Computed values

## Si3CSn2 [Imm2]
PBEsol results
DOS within ~0.2 eV of EF: 0.137 states/eV per atom

## Ga2In3P3As2 [Cm], silicon atom occupying a phosphorus lattice site (site 3 of 3), 1 in 9
PBE results
theoretical E_LUMO − E_HOMO: 0.000 eV

## HfSSe [P2/m], ultrathin sheet, 2 layers
MS2 results
E_vac − E_VBM: 5.97 eV

## ordered Ga0.2Al0.8Sb (100) surface [Imm2], 4.4 Å film
PBEsol results
theoretical band gap Eg: 1.30 eV
experiment: Ga0.2Al0.8Sb (alloy, F-43m): band gap 1.49 eV (300 K, cast ingot, p-type 8.6e17 to 2.8e18 cm-3, optical)

## Mg4TeSSe2 [I-42m]
PBE results
theoretical band gap Eg: 2.16 eV

## ZrSnSe2Te2 [Pm]
PBE+D3(BJ) results
mean atomic volume: 28.6 A^3/atom

## Cu3Au-type ZnPt3 (111) surface, 11.2 Å film
PBEsol results
average nearest-neighbour interatomic distance: 2.704 Å
z_max − z_min of the slab's atomic positions: 8.964 Å
minimum distance between any two atoms: 2.690 Å

## CdI2-type hafnium disulfide, ultrathin sheet, 3 layers
rev-vdW-DF2 results
cleavage energy: 0.33 J/m2

## IrCoHfSi2 (110) surface [Cmme], 9.5 Å film
WC results
remark: doubtful: it includes the strain energy of another functional's geometry
surface energy per unit area: 2.22 J/m2

## 9R-zinc sulfide (11-20) surface [R3m], 5.6 Å film
LDA results
surface energy per unit area: 0.66 J/m2

## SbPO4 [P21/m], (010) surface, 18.2 Å film
PBE results
theoretical minimum direct band gap: 3.787 eV

## AlNiCoTi [P4mm]
PET-OMat-S (machine-learned potential) results
arithmetic mean of the Voigt and Reuss shear moduli: 58.10 GPa
VRH-averaged elastic modulus E: 155.0 GPa
single-crystal elastic constant C11: 193.1 GPa
single-crystal elastic constant C12: 120.2 GPa
single-crystal elastic constant C13: 143.2 GPa
single-crystal elastic constant C33: 209.7 GPa

## Ga3Al2As4Sb [R3m], neutral Sb-on-As antisite (site 4 of 4), 30-atom cell
PBEsol results
average outward breathing displacement of the defect's nearest neighbours: 0.144 Å
largest host-atom relaxation distance: 0.152 Å

## Rh4ZnMgO8 [F-43m]
HSE06@PBE results
theoretical maximum gap around the Fermi energy: 2.547 eV
theoretical E_LUMO − E_HOMO: 2.547 eV

## RuCoSi4 [C2/m]
PBE results
DOS within ~0.4 eV of EF: 0.352 states/eV per atom

## AuMn [Pm-3m], copper atom occupying a manganese lattice site, 1 in 16
PBEsol results
remark: not the ground state
DOS within ~0.4 eV of EF: 0.610 states/eV per atom
degree of spin polarisation around EF: -49.24 %
net spin magnetization integrated over the cell: 61.12 μB
highest spin magnetic moment among all atomic sites: 3.843 μB